r²SCAN run on interstitial O near the interface of SiO2 on the polar faces of 4H-SiC, 0.3 Å into the 4H-SiC from interface 1, the Si face, (0001), of 4H-SiC against SiO2, bonded to 1 C + 1 Si at charge 0, bonded to 2 Si at charge -2 (remark: one site in one model; a metastable level in HSE06; its rebonding leaves an atom further out short of a bond; the defect moves or rebonds away from this site; its depth differs with its charge; the same calculation in HSE06 missed its lab check) finished: ε(-1/-2) − E_VBM, 4H-SiC = 1.07 eV